Simulation summary

According to DFT-PBEsol, NiNb₂S₄Se₂ (space group C2/m) (remark: doubtful: it includes the strain energy of another functional's geometry) has an energy of formation of -0.87 eV per atom.
According to DFT-r2SCAN, NbMoIr₄Al₂ (space group P4/mmm) has a density of states within about 0.4 eV of the Fermi level of 0.391 states/eV per atom.
According to DFT-HSE06, a neutral Ag interstitial in Au₅AgSi (space group P4/mmm) (28-atom cell, from the pure elements) (remark: doubtful: it includes the strain energy of another functional's geometry) has a defect formation energy of 0.83 eV.
At the sX-LDA level, Cu₄Zn₂Si₂TeSe₇ (space group P1) (remark: doubtful: it includes the strain energy of another functional's geometry) shows an energy of mixing from Cu2ZnSiTe4 and Cu2ZnSiSe4 in the P1 structure of 7.026 meV/atom.
According to DFT (LDA), a substitutional Ge impurity at the Al site in SrAl₂As₂ (space group R3̄m) (1 in 14) (remark: doubtful) has a net spin moment of the cell of 0.000 μB and a largest spin moment on one atom of 0.000 μB.
According to DFT-r2SCAN, Bi substituting for S (site 2 of 4) in SrB2S4 (space group Cc) (1 in 24) has a substitution energy of 3.73 eV.
At the SevenNet-0 (machine-learned potential) level, Pt₂NiCuAl₆ (space group P3m1) shows an energy of formation of -0.73 eV per atom.
According to DFT-r2SCAN, a Ta₂NbWRu₂(100) slab (space group Cmmm) (6.7 Å film) has a work function of 4.66 eV.
According to HSEsol, a neutral vanadium antisite on the Cr site in V₄Cr₂Mn₃ (space group P3̄m1) (36-atom cell) has a density of states within about 0.4 eV of the Fermi level of 0.396 states/eV per atom.
According to DFT-r2SCAN, a neutral O interstitial in AgFeS2O8 (space group C2/m) (36-atom cell, from the pure elements) (remark: not the ground state) has a defect formation energy of 2.02 eV.
At the DFT-HSE06 level, a CsAu₂P(010) slab (space group Cmcm) (14.4 Å film) shows an electron affinity of 1.79 eV.
At the DFT-HSE06 level, Mg₃Y₃CuGe₂ (space group P6̄2m) (remark: doubtful) shows a density of states within about 0.2 eV of the Fermi level of 0.173 states/eV per atom.
At the DFT-HSE06 level, the (100) facet of potassium aurate(III) (KAuO₂) (space group Cmcm) (6.5 Å film) shows a surface energy of 0.21 J/m².
According to GFN1-xTB (tight binding), SiGe₁₇C₂ (space group Cm) (middle pair) has a density of states within about 0.4 eV of the Fermi level of 0.180 states/eV per atom.
At the DFT-PBEsol level, Zr₃N₂ (space group R3̄c) shows an energy of formation of -1.62 eV per atom.
According to DFT-HSE06, Ti₄Ru₅Al (space group P4/mmm) has a density of states within about 0.2 eV of the Fermi level of 0.180 states/eV per atom.
At the BEEF-vdW level, Pd substituting for Pt (next to 1 Au and 11 Pt) in Pt8Au (space group I4/mmm) (1 in 24) shows a density of states within about 0.4 eV of the Fermi level of 1.497 states/eV per atom.
At the DFT-HSE06 level, a neutral Ge antisite on the Cu site (5-fold site) in CaCu₂GaGe (space group Imm2) (25-atom cell, from the pure elements) (remark: doubtful: it includes the strain energy of another functional's geometry) shows a defect formation energy of -0.39 eV.
At the DFT-PBEsol level, La2SnPbO2 (space group P4mm) shows an energy of mixing from LaSnO and LaPbO in the P4/nmm structure of 2.545 meV/atom.
At the DFT-r2SCAN level, a Ti₂Al₃(110) slab (space group P4/m) (8.9 Å film) shows a density of states within about 0.2 eV of the Fermi level of 0.891 states/eV per atom.
According to SevenNet-l3i5 (machine-learned potential), a substitutional Sr impurity at the Cs site in CsZn₄P₃ (space group P4/mmm) (1 in 4) has a substitution energy of -0.57 eV.
At the DFT-r2SCAN level, Cu2ZnGa2Se3S2 (space group Cm) shows a hole mass (harmonic mean over directions) of 0.387 m_e, a median energy of the optical transitions of 5.113 eV and an energy of mixing from Cu2ZnGa2S5 and Cu2ZnGa2Se5 in the Cm structure of -0.691 meV/atom.
According to vdW-DF2, a neutral As interstitial in In₂Al₂AsSb₃ (space group P1) (32-atom cell, from the pure elements) (remark: doubtful: it includes the strain energy of another functional's geometry) has a defect formation energy of 2.75 eV.
According to DFT-PBEsol, the (10-10) surface of TlBr (space group P63/mmc) (11.6 Å film) has a surface energy of 0.12 J/m².